DFT results

formula, space group, case, measured, functional, remark, result
zinc blende ZnSe, -, +3% [001] uniaxial strain, unstrained ZnSe (F-43m): band gap 2.7 eV (bulk), PBE0-1/3, -, calculated lowest direct bandgap 3.583 eV
Al₃Ni₄Hf, "P4/mmm, #123", -, -, GGA-PBEsol, without LO-TO splitting, highest Γ-point phonon frequency 343 cm^-1